DFT results

At the r2SCAN+U+rVV10 level, CuMg5O6 in C2/m, #12 shows a density of 4.19 g/cm³ and an energy above competing phases of 29 meV/atom.
According to r2SCAN meta-GGA, LiHf36Sn18P17 in P-3m1, #164 has a density of 10.25 g/cm³, an energy above competing phases of 106 meV/atom, a cohesive energy of 5.64 eV/atom and a states at Fermi level of 0.59 per eV per atom.
According to r2SCAN meta-GGA, ThNiAl in P-62m has a density of 9.11 g/cm³, an energy above competing phases of -56 meV/atom, a cohesive energy of 5.32 eV/atom and a states at Fermi level of 0.37 per eV per atom.
At the r2SCAN+rVV10 level, MnAl2Si in P42/mnm, #136 shows a density of 3.78 g/cm³, an energy above competing phases of 96 meV/atom and a cohesive energy of 4.11 eV/atom.
According to r2SCAN+rVV10, Rb2Sr(SeO3)2 in R-3m has a density of 4.21 g/cm³, an energy above competing phases of 11 meV/atom and a cohesive energy of 4.21 eV/atom.
According to r2SCAN+rVV10, La4S2Cl3 in P-3m1 has a density of 5.03 g/cm³, a cohesive energy of 5.38 eV/atom and a states at Fermi level of 0.464 per eV per atom.
At the r2SCANh level, Sc15W16SbN48 in P1, #1 (without spin polarization) shows a density of 7.88 g/cm³.
At the r2SCAN meta-GGA level, tetragonal SrTiO3 in I4/mcm, #140 shows a density of 5.11 g/cm³, an energy above competing phases of -47 meV/atom and a cohesive energy of 6.45 eV/atom. As measured, SrTiO3 (Pm-3m) has a density of 5.04 g/cm³.
At the r2SCAN meta-GGA level, WFe2 Laves phase shows a density of 12.68 g/cm³, an energy above competing phases of 133 meV/atom, a cohesive energy of 5.63 eV/atom and a states at Fermi level of 0.66 per eV per atom.
According to r2SCAN+rVV10, BiCd4O(BO3)3 in Cm has a density of 6.50 g/cm³, an energy above competing phases of 2 meV/atom and a cohesive energy of 4.95 eV/atom.
At the r2SCAN meta-GGA level, La2Bi in I4/mmm, #139 shows a density of 7.81 g/cm³, an energy above competing phases of -31 meV/atom, a cohesive energy of 4.30 eV/atom and a states at Fermi level of 0.78 per eV per atom.
At the r2SCAN+rVV10 level, smithsonite (ZnCO3) in R-3c shows a density of 4.51 g/cm³, an energy above competing phases of -127 meV/atom and a cohesive energy of 5.21 eV/atom. Experimentally, ZnCO3 (R-3c) has a density of 4398 kg/m³ (trigonal, 298 K).
At the r2SCAN meta-GGA level, Tb2NiAl4Si2 in I4/mmm, #139 shows a density of 5.56 g/cm³ and a states at Fermi level of 0.307 per eV per atom.
According to r2SCANh, BiCu18Sc17O36 in P-3m1, #164 has a density of 4.82 g/cm³ and an energy above competing phases of 16 meV/atom.
At the r2SCAN meta-GGA level, Ho2RhGe2 in C2/m, #12 shows a density of 9.51 g/cm³, an energy above competing phases of -5 meV/atom and a states at Fermi level of 0.39 per eV per atom.
At the r2SCAN meta-GGA level, CaTi3N in P4/mmm shows a density of 3.96 g/cm³, an energy above competing phases of 558 meV/atom, a cohesive energy of 4.50 eV/atom and a states at Fermi level of 0.83 per eV per atom.
At the r2SCAN meta-GGA level, Dy2RuCd2 in I4/mmm, #139 shows a density of 9.65 g/cm³, an energy above competing phases of 10 meV/atom and a states at Fermi level of 0.43 per eV per atom.
According to DFT-LDA, YAu2Si2 in I4/mmm has a density of 10.17 g/cm³, an energy above competing phases of -16 meV/atom and a states at Fermi level of 0.24 per eV per atom.
At the r2SCAN meta-GGA level, Hf6BeBi2 in P-62m, #189 shows a density of 13.02 g/cm³, an energy above competing phases of -87 meV/atom, a cohesive energy of 5.43 eV/atom and a states at Fermi level of 0.40 per eV per atom.
At the r2SCAN meta-GGA level, HfPtSi in Pnma, #62 shows a density of 13.90 g/cm³, an energy above competing phases of -97 meV/atom, a cohesive energy of 6.73 eV/atom and a states at Fermi level of 0.07 per eV per atom.
According to DFT (PBEsol), Sc2N in R-3m, #166 has a density of 3.70 g/cm³ and a states at Fermi level of 0.69 per eV per atom.
According to r2SCAN+rVV10, Cr2UO6 in P-31m, #162 has a density of 7.34 g/cm³, an energy above competing phases of -20 meV/atom and a cohesive energy of 6.26 eV/atom. Experimentally, Cr2UO6 (phase not stated) has a density of 7.31 g/cm³ (calculated from X-ray cell, powder X-ray diffraction).
At the r2SCAN+rVV10 level, Ge13Sb13Te32 in P1, #1 shows a density of 6.09 g/cm³, an energy above competing phases of 66 meV/atom, a cohesive energy of 2.96 eV/atom and a states at Fermi level of 0.16 per eV per atom.
According to r2SCAN meta-GGA, 2H-NbS2 (without spin polarization) has a density of 4.28 g/cm³, a cohesive energy of 5.31 eV/atom and a states at Fermi level of 0.937 per eV per atom. Experiment gives NbS2 (hexagonal, P63/mmc) a density of 4.41 g/cm³. Experiment gives NbS2 (phase not stated) a cohesive energy of 5.68 eV per atom.
According to r2SCAN meta-GGA, L12 Fe3Ga has a density of 8.16 g/cm³, an energy above competing phases of -26 meV/atom, a cohesive energy of 4.33 eV/atom and a states at Fermi level of 0.39 per eV per atom.
According to r2SCAN meta-GGA, Cd4Al6O12Te in I-43m, #217 has a density of 4.27 g/cm³, an energy above competing phases of -15 meV/atom and a cohesive energy of 5.25 eV/atom.
At the r2SCAN meta-GGA level, chalcopyrite AgGaS2 in I-42d shows a density of 4.66 g/cm³ and a cohesive energy of 3.54 eV/atom. Measurements on it find a density of 4.701 g/cm³ (tetragonal, single crystal).
According to r2SCAN meta-GGA, RuIr4 in I4/m has a density of 20.57 g/cm³, an energy above competing phases of 8 meV/atom, a cohesive energy of 6.97 eV/atom and a states at Fermi level of 0.83 per eV per atom.
At the r2SCAN meta-GGA level, CdSiAsP in I212121, #24 shows a density of 4.55 g/cm³, an energy above competing phases of 6 meV/atom and a cohesive energy of 3.24 eV/atom.
According to r2SCAN+rVV10, ordered Ga0.8Al0.2Sb in R3m, #160 has a density of 5.31 g/cm³, an energy above competing phases of 1 meV/atom and a cohesive energy of 3.20 eV/atom.
According to r2SCAN meta-GGA, CrPd5As in P4/mmm, #123 has a density of 10.04 g/cm³, an energy above competing phases of -24 meV/atom, a cohesive energy of 4.14 eV/atom and a states at Fermi level of 0.53 per eV per atom.
At the r2SCAN+U+rVV10 level, LaBi3Ni4O12 in P1, #1 shows a density of 8.50 g/cm³ and an energy above competing phases of 29 meV/atom.